Calculated properties

r²SCAN+rVV10//rev-vdW-DF2 predicts that the surface step NH3* + Cl* → NH2* + HCl* on an Rh(211) slab carrying 5.6 preadsorbed Cl atoms per nm² (1.07 nm² cell) (remark: the same calculation in rev-vdW-DF2 missed its lab check on clean surfaces' barriers; the layer rearranges into a higher form than its reference, and a lower one may exist; the slab's lower magnetic state isn't used; the clean surface's value is doubtful) has a change in transition-state energy from the clean surface, with both energies relative to the gas of 0.54 eV.